Calculated properties

cubic K$_6$OTe$_2$ (#225) was studied in r2SCAN, where its ε$_s$ equals 8.8.
trigonal CsNaPbF$_6$ (#149) was studied in r2SCAN, where its ε$_s$ equals 4.9.
Sr3Ga3Ge2SbO14 (P321) (+3% biaxial strain in the (0001) plane, other dimensions held) was studied in r2SCAN, where its ε$_s$ equals 14.2.
monoclinic KHBrI (#6) was studied in r2SCAN, where its ε$_s$ equals 5.7.
Within r2SCAN+D4, KCuCl2 (I-42d) (-0.75% biaxial strain in the (001) plane) is found to have an ε$_s$ of 8.1.
NaZnTeH (R-3m) was studied in r2SCAN+D4, where its ε$_s$ equals 10.7.
Within r2SCAN+D3(BJ)-ATM, KNa2ZnH5 (Immm) (-1.5% biaxial strain in the (001) plane, other dimensions held) is found to have an ε$_s$ of 11.9.
SrBeAsH (P3m1) was studied in PBEsol, where its ε$_s$ equals 13.7.